Within r2SCAN, LiLa(CO3)2 (C2/c) is found to have a formation energy of -2.34 eV atom⁻¹.
NaScS2 (R-3m) was studied in r2SCAN, where its formation energy equals -2.02 eV atom⁻¹.
Within r2SCAN, Be2Zn2K2Si3O11 (Imma, no. 74) is found to have a formation energy of -2.65 eV atom⁻¹.
Cu2HgSiTe2S2 (C2) was studied in r2SCAN, where its formation energy equals -0.29 eV atom⁻¹.
Within r2SCAN, MoTl2O4 (C2, no. 5) is found to have a formation energy of -1.68 eV atom⁻¹.
Sb10S3 (R-3m, no. 166) was studied in r2SCAN+rVV10, where its formation energy equals -0.07 eV atom⁻¹.
Within r2SCAN, TiAl2O5 (Cmc21, no. 36) is found to have a formation energy of -3.28 eV atom⁻¹. Experimentally, TiAl2O5 (Cmcm) has a formation enthalpy of -2607 kJ/mol (298 K).
stillwellite-type CaBPO5 was studied in r2SCAN, where its formation energy equals -2.87 eV atom⁻¹.
Within r2SCAN+U, V3O7 (C2/c) is found to have a formation energy of -2.35 eV atom⁻¹. In the lab, it shows a formation enthalpy of -2327.9 kJ/mol (298 K).
Within r2SCAN, IrBiO4 (P21/c, no. 14) is found to have a formation energy of -1.01 eV atom⁻¹.
Within r2SCAN, V2HfBaO8 (P-3m1, no. 164) is found to have a formation energy of -3.10 eV atom⁻¹.
Within r2SCAN+rVV10, As2S5 (C2/c) is found to have a formation energy of -0.06 eV atom⁻¹. Experiment gives As2S5 (phase not stated) a formation enthalpy of -35 kcal/mol (298 K).
Within r2SCAN+U, CoSr2BaO5 (I4/mcm, no. 140) is found to have a formation energy of -2.46 eV atom⁻¹.
Within r2SCAN+U, Na2BaMnP2O8 (P-3m1, no. 164) is found to have a formation energy of -2.71 eV atom⁻¹.
AgSeF6 (Fm-3m) was studied in r2SCAN, where its formation energy equals -1.55 eV atom⁻¹.
Within r2SCAN, ZnBaPF (P4/nmm, no. 129) is found to have a formation energy of -2.11 eV atom⁻¹.
T′-CuSm2O4 (I4/mmm, no. 139) was studied in r2SCAN, where its formation energy equals -2.90 eV atom⁻¹.
Within r2SCAN, Cu2GeO3 (Cc, no. 9) is found to have a formation energy of -0.98 eV atom⁻¹.
Ru4ThP12 (Im-3, no. 204) was studied in r2SCAN, where its formation energy equals -0.78 eV atom⁻¹.
Si2TeSe3 (Cm, no. 8) was studied in r2SCAN+rVV10, where its formation energy equals -0.37 eV atom⁻¹.
CoAsO4 (I41md, no. 109) was studied in r2SCAN+U, where its formation energy equals -1.30 eV atom⁻¹.
AgSnO5As (C2/c, no. 15) was studied in r2SCAN, where its formation energy equals -1.32 eV atom⁻¹.
Within r2SCAN+U, VMgF4 (Cmmm, no. 65) is found to have a formation energy of -3.42 eV atom⁻¹.
Within r2SCAN+rVV10, GeSe (R-3m) is found to have a formation energy of -0.24 eV atom⁻¹. Experiment gives GeSe (Pnma) a formation enthalpy of -50.3 kJ/mol, or -0.26066 eV/atom (298.15 K).
olivine-type HoNaGeO4 was studied in r2SCAN, where its formation energy equals -2.71 eV atom⁻¹.
Ti2CaO5 (Pmmn, no. 59) was studied in r2SCAN, where its formation energy equals -3.38 eV atom⁻¹.
Within r2SCAN+U, Ni7Ba2F18 (P-1, no. 2) is found to have a formation energy of -2.75 eV atom⁻¹.
Within r2SCAN, SnSrLi2S4 (I-42m, no. 121) is found to have a formation energy of -1.43 eV atom⁻¹.
AlInZnF6 (Imma, no. 74) was studied in r2SCAN, where its formation energy equals -2.98 eV atom⁻¹.
Magnéli phase Ti9O17 was studied in r2SCAN+U, where its formation energy equals -3.27 eV atom⁻¹.
Ga2Mg2Te2S3 (P-3m1, no. 164) was studied in r2SCAN+rVV10, where its formation energy equals -1.03 eV atom⁻¹.
Sr3CrN3 (P63/m) was studied in r2SCAN, where its formation energy equals -0.98 eV atom⁻¹.